Calculated properties

formula & space group & system & functional & remark & ²⁹Si isotropic hf coupling (A$_{xx}$ + A$_{yy}$ + A$_{zz}$)/3 [MHz] & ²⁹Si anisotropic hyperfine parameter b (with A∥ = a + 2b) [MHz] \\
\hline
diamond cubic Si & Fd-3m & O$_\text{i}$–Pt$_\text{Si}$ pair, charge -1, spin 1/2, about Cs symmetry, nucleus: Si with 1 Pt at 2.29 Å and 3 Si at 2.32 to 2.40 Å, 2.29 Å from the atom with the most spin & r2SCAN on HSE06 geometries & sensitive to the k-mesh; rough, as it's sensitive to the k-mesh; the isotropic part lacks core polarization & 21.3 & -0.41 \\
α-quartz SiO2 & P3221 & Mg on Si's site next to interstitial H, charge 0, spin 1/2, about C1 symmetry, nucleus: Si with 4 O at 1.61 to 1.62 Å, 3.81 Å from the atom with the most spin & DD-PBE0 on HSE06 geometries & the isotropic part lacks core polarization & 20.5 & -1.11 \\
4H-SiC & - & Fe$_\text{i}$ defect, 4H polytype, charge -1, spin 1/2, about C1 symmetry, nucleus: Si with 4 C at 1.88 to 2.03 Å and 1 Fe at 2.19 Å, 2.19 Å from the atom with the most spin & DD-PBE0 on HSE06 geometries & the isotropic part lacks core polarization & 10.2 & -4.13 \\